Calculated properties

* orthorhombic VPd₂ (No. 71): r²SCAN theoretical electronic band gap 0.00 eV
* orthorhombic Cu₂WTe₂Se₂ (No. 42): r²SCAN theoretical electronic band gap 0.86 eV
* Dy3CdO2(BH4)2Br4F (P3): r²SCAN+rVV10 (remark: 4f levels left out) theoretical electronic band gap 3.94 eV
* trigonal La₅Pt₂Bi₅ (No. 164): HSE06 theoretical electronic band gap 0.00 eV